Computed values

According to GGA-PBE, Ba₃CdTe₄ (I-43m) has a total magnetic moment per atom of 0.00 μ_B/atom.
According to r2SCAN+U, Mn2F5 (Pc) has a ρ_calc of 2.79 g/cm3 and a decomposition energy ΔE_d (compound minus competing phases) of 88 meV atom⁻¹. Experimentally, Mn2F5 (phase not stated) has a density of 3.93 g/cm³ (powder, X-ray density from the cell, X-ray diffraction).
According to r²SCAN, NaGeO(AsO₄) (Pna2₁) has a ΔH_f of -1.69 eV atom⁻¹.
At the r2SCAN+rVV10 level, NaMn₂AsTe (P2₁/m) shows a ρ_calc of 4.65 g/cm3, a decomposition energy ΔE_d (compound minus competing phases) of 31 meV atom⁻¹ and an atomisation energy per atom of 3.36 eV atom⁻¹.
At the r2SCAN+U level, Cs4Fe3I5O24 (P2) shows a ρ_calc of 5.31 g/cm3 and a decomposition energy ΔE_d (compound minus competing phases) of 49 meV atom⁻¹.
At the HSE level, Na₂LiLuBi₂ (P-4m2) shows a computed bandgap energy of 1.66 eV.
According to GGA-PBE, PaUZn₂ (F-43m) has a ΔH_f of 0.40 eV atom⁻¹.
At the r²SCAN level, half-Heusler ThRhSb shows an energy needed to release solid antimony of 1.53 eV per Sb atom and a first-step mass loss due to Sb release of 26.7 %.
According to r2SCAN+rVV10, KNiAlF₆ (Imma) has a computed bandgap energy of 3.43 eV.
At the r²SCAN level, UAu₂Al₂ (C2/m) shows a total magnetic moment per atom of 0.58 μ_B/atom.
At the GGA-PBE level, Li2CuSb (F-43m) shows a total magnetic moment per atom of 0.00 μ_B/atom.
At the GGA-PBE level, VPdIn (P6₃/mmc) shows a total magnetic moment per atom of 0.00 μ_B/atom.
At the r²SCAN level, Sr₂CoSbO₆ (Cmc2₁) shows an average volume per atom of 12.7 A^3/atom.
According to HSE, PdGeTeO₆ (P312) has a computed direct gap E_g^dir of 3.45 eV.
According to r²SCAN, Fe2RhSi (P4/nmm) has a ΔH_f of -0.47 eV atom⁻¹.
According to r²SCAN, Zn₃Ir₄Te₉ (R3) has a ρ_calc of 8.84 g/cm3, a decomposition energy ΔE_d (compound minus competing phases) of 195 meV atom⁻¹ and an atomisation energy per atom of 3.54 eV atom⁻¹.